First-principles data

decomposition of surface-bound CH$_{3}$CH(CH$_{3}$)CH$_{2}$CH(CH$_{3}$)CH$_{3}$ to surface-bound CH$_{3}$CH(CH$_{3}$)CH$_{2}$C(CH$_{3}$)CH$_{3}$ and hydrogen adatom on Ru(10$\bar{1}$5)
functional: harmonic transition-state theory on r2SCAN+rVV10//rev-vdW-DF2
remark: the same calculation in rev-vdW-DF2 missed its lab check on barriers
log10 of the forward rate constant in s⁻¹ at 200 °C: 7.1
log10 of the forward rate constant in s⁻¹ at 300 °C: 8.1
log10 of the forward rate constant in s⁻¹ at 400 °C: 8.8
log10 of the site-normalized backward rate constant in s⁻¹ at unit coverages, 300 °C: 5.2
log₁₀ of the surface reaction probability per collision from the gas phase at 300 °C: 0.0

CCHCHCCCO* → CCHCHCC* + CO* on Mo(111)
functional: harmonic transition-state theory on r2SCAN+rVV10//rev-vdW-DF2
remark: the same calculation in rev-vdW-DF2 missed its lab check on barriers; the barrier may be too low, as DFT didn't follow the whole path
log10 of the forward rate constant in s⁻¹ at 200 °C: 6.2
log10 of the forward rate constant in s⁻¹ at 300 °C: 7.4
log10 of the forward rate constant in s⁻¹ at 400 °C: 8.3
log10 of the site-normalized backward rate constant in s⁻¹ at unit coverages, 300 °C: 5.0

reaction Rh(EtCp)(cod)* → Rh(cyclo[CCH2CH2CHCHCH2CH2CH])(EtCp)* + H* on Rh(211), cod: 1,5-cyclooctadiene
functional: harmonic transition-state theory on r2SCAN+rVV10//rev-vdW-DF2
remark: the same calculation in rev-vdW-DF2 missed its lab check on barriers; the slab's lower magnetic state isn't used
log10 of the forward rate constant in s⁻¹ at 200 °C: 9.1
log10 of the forward rate constant in s⁻¹ at 300 °C: 9.8
log10 of the forward rate constant in s⁻¹ at 400 °C: 10.3
log10 of the site-normalized backward rate constant in s⁻¹ at unit coverages, 300 °C: 4.7
log₁₀ of the surface reaction probability per collision from the gas phase at 300 °C: 0.0

decomposition of surface-bound SiCl$_{3}$CH$_{3}$ to surface-bound SiCl$_{2}$CH$_{3}$ and chlorine adatom on Ir(111)
functional: harmonic transition-state theory on optB88-vdW//rev-vdW-DF2
remark: the same calculation in rev-vdW-DF2 missed its lab check on barriers
log10 of the forward rate constant in s⁻¹ at 200 °C: 6.4
log10 of the forward rate constant in s⁻¹ at 300 °C: 7.4
log10 of the forward rate constant in s⁻¹ at 400 °C: 8.1
log10 of the site-normalized backward rate constant in s⁻¹ at unit coverages, 300 °C: -2.5
log₁₀ of the surface reaction probability per collision from the gas phase at 300 °C: -3.6